Calculated properties

gallium antimonide (F-43m, no. 216), PKA on the Ga sublattice, bonded to 4 Sb, 144-atom cell at 0 K, kicked about 3° off [100], 53° from pointing at a bonded neighbour, on a line that passes 2.0 Å from the Sb atom 4.7 Å ahead, one trajectory after a recoil of 13.1 eV / r²SCAN molecular dynamics / time of the highest potential energy: 228.3 fs / distance of the struck atom from its site (at the highest potential energy): 4.57 Å / closest Ga-Ga approach in the cell: 2.01 Å / closest Ga-Sb approach in the cell: 2.14 Å / closest Sb-Sb approach in the cell: 2.66 Å
WSe2, recoiling Se atom, 2H polytype, bonded to 3 W, 150-atom cell at 0 K, at r2SCAN+rVV10's lattice, kicked along [-1 0.24 0.76 0.03], 38° from pointing at a bonded neighbour, on a line that passes 1.0 Å from the Se atom 3.1 Å ahead, one trajectory after a recoil of 27.1 eV / r²SCAN molecular dynamics / time of the highest potential energy: 99.5 fs / distance of the struck atom from its site (at the highest potential energy): 3.65 Å / closest Se-Se approach in the cell: 1.82 Å / closest Se-W approach in the cell: 1.87 Å / closest W-W approach in the cell: 2.73 Å
antimony telluride, PKA on the Sb sublattice, tetradymite structure, bonded to 6 Te, 140-atom cell at 0 K, at r2SCAN+rVV10's lattice, kicked about 3° off [10-10], 42° from pointing at a bonded neighbour, on a line that passes 2.1 Å from the Te atom 2.4 Å ahead, one trajectory after a recoil of 9.95 eV / r²SCAN molecular dynamics / time of the highest potential energy: 282.9 fs / distance of the struck atom from its site (at the highest potential energy): 3.34 Å / closest Sb-Sb approach in the cell: 2.74 Å / closest Sb-Te approach in the cell: 2.40 Å / closest Te-Te approach in the cell: 3.02 Å
silicon carbide (P6_3mc, no. 186), PKA on the C sublattice, 4H polytype, on one of the polytype's inequivalent sites, bonded to 4 Si, 192-atom cell at 0 K, kicked about 3° off [10-10], 59° from pointing at a bonded neighbour, on a line that passes 0.7 Å from the Si atom 3.5 Å ahead, one trajectory after a recoil of 32.6 eV / r²SCAN molecular dynamics / time of the highest potential energy: 36.7 fs / distance of the struck atom from its site (at the highest potential energy): 4.34 Å / closest C-C approach in the cell: 1.19 Å / closest C-Si approach in the cell: 1.29 Å / closest Si-Si approach in the cell: 2.18 Å